Computed values

Formula	Symmetry	System	Method	Volume [Å³ per atom]
Pt5Ag	P4/mmm	-0.8% biaxial strain in the (100) plane	EAM (force field)	15.1